Calculated properties

When the (001) surface of CdZn3In2Al2As4S4 [P1] is calculated with LDA, the surface energy is 0.60 J/m².

When the ArXe35(10-10) surface [P-6m2] is calculated with r²SCAN+rVV10, the surface energy is 0.07 J/m².

When the CuLa3Mg3Ni2(11-20) surface [P-62m] (non-spin-polarized) is calculated with r2SCAN, the surface energy is 0.91 J/m².

When the Dy8Ge6Na2O26(0001) surface [P-3] is calculated with r2SCAN, the surface energy is 0.66 J/m².

We ran r²SCAN+rVV10 on the Ba3S7SnTi(21-31) surface [P6_3] (remark: perhaps lowered by a distortion) and found that its surface energy is 0.65 J/m².

We ran r2SCAN on the (131) surface of Pd5Au4Sn [Cmmm] and found that its surface energy is 1.28 J/m².

We ran r2SCAN on the CuGe2Zr(110) surface [P4/nmm] and found that its surface energy is 1.65 J/m².

We ran r2SCAN on the eta-carbide CNi3W3(211) surface (non-spin-polarized) and found that its surface energy is 2.93 J/m².

When the CaGd3N4(100) surface [Pm-3m] is calculated with r2SCAN, the surface energy is 0.94 J/m².

We ran r2SCAN on the Ba2CuGaS4(211) surface [I-4] (remark: perhaps lowered by a distortion) and found that its surface energy is 0.46 J/m².

We ran PBEsol on the Cu2La4Te3(20-3) surface [C2/m] and found that its surface energy is 0.62 J/m².

When the FeSb3Zr3(010) surface [Cmc2_1] is calculated with r2SCAN, the surface energy is 1.02 J/m².